{"formula": "BaS2", "sg": "Cmcm", "case": "(001) surface, 9.0 Å film", "xc": "PBEsol", "E_surf [J m-2]": 0.38}
{"formula": "sodium nitrite (NaNO2)", "sg": "No. 44", "case": "(010) surface, 13.7 Å film", "xc": "PBE", "IP [eV]": 6.28}
{"formula": "ZnSnAsP", "sg": "Cc", "case": "(010) surface, 12.2 Å film", "xc": "PET-MAD-S 1.6+D3(BJ) (machine-learned potential)", "E_surf [J m-2]": 0.88}
{"formula": "PbSnS2", "sg": "R-3m", "case": "(11-20) surface, 8.4 Å film", "xc": "HSEsol", "IP [eV]": 5.00}
{"formula": "HTl", "case": "2D sheet", "xc": "HSE03", "IP [eV]": 4.14}
{"formula": "eta-AuSn4", "sg": "No. 68", "xc": "PBEsol", "remark": "doubtful", "D(E) averaged from about 0.2 eV below to about 0.2 eV above E_F [states/eV per atom]": 0.448}
{"formula": "GaGeSbTe4", "case": "In-on-Ge substitution in a sheet, 1 in 4", "xc": "PBEsol", "D(E) averaged from about 0.4 eV below to about 0.4 eV above E_F [states/eV per atom]": 0.375}
{"formula": "(001) α-strontium disilicide surface", "case": "9.7 Å film", "xc": "r2SCAN", "average nearest-neighbour interatomic distance [angstrom]": 2.639, "film thickness t from the outermost nuclear positions [angstrom]": 8.546, "closest atom–atom distance [angstrom]": 2.347}
{"formula": "CdCsSeTe2Y", "sg": "No. 63", "xc": "PET-OMat-S+D3(BJ) (machine-learned potential)", "transverse wave speed c_T in a polycrystalline solid [km s⁻¹]": 1.648, "θ_D from the mean sound velocity [K]": 167.8}
{"formula": "InAl2P3", "sg": "Imm2", "xc": "PBE+D3(BJ)", "remark": "doubtful: it includes the strain energy of another functional's geometry", "formation energy from the elements [eV atom⁻¹]": -0.44}
{"formula": "TiW3Te6S2", "case": "sheet", "xc": "WC", "D(E) averaged from about 0.4 eV below to about 0.4 eV above E_F [states/eV per atom]": 0.471}
{"formula": "ordered In0.5Al0.5Sb", "sg": "No. 122", "xc": "PET-OMat-S (machine-learned potential)", "formation energy from the elements [eV atom⁻¹]": -0.12}
{"formula": "beta-LiAl", "sg": "Fd-3m", "xc": "WC", "D(E) averaged from about 0.2 eV below to about 0.2 eV above E_F [states/eV per atom]": 0.178, "average v_F [10⁵ m/s]": 5.539}
{"formula": "(10-11) AgAl surface", "sg": "No. 166", "case": "10.2 Å film", "xc": "EAM (force field)", "E_surf [J m-2]": 1.05}
{"formula": "In2Ga3As5", "sg": "C2", "xc": "PET-OMat-S (machine-learned potential)", "volume per atom [Å^3/atom]": 26.0}
{"formula": "Al5As3PSb", "sg": "No. 8", "xc": "r2SCAN", "formation energy from the elements [eV atom⁻¹]": -0.55}